First-principles data

Q: What does DFT (PBE) give for a (100)-oriented B3Al2As5 surface in C2, No. 5 (4.1 Å thick layer)?
A: The electron affinity is 4.28 eV.

Task: estimate the DFT (PBEsol) result for a neutral Si interstitial in Ge11Si3 in P1 (42-atom cell).
Answer: largest shift of a host atom 0.234 Å

Q: What does r2SCAN+D3(BJ) give for a neutral Mg vacancy in Mg8SiGe3 in Pm-3m (24-atom cell, from the pure elements) (remark: doubtful)?
A: The defect formation energy is 2.10 eV.

Task: estimate the DFT (PBEsol) result for the (110) surface of B2 FeRh in Pm-3m (12.6 Å film).
Answer: surface energy 2.23 J/m2